DFT results

Task: estimate the r2SCAN result for Rh4Pt5Zn in P4/mmm.
Answer: log moment slope with log volume 5.87 and hydrostatic bulk modulus 248 GPa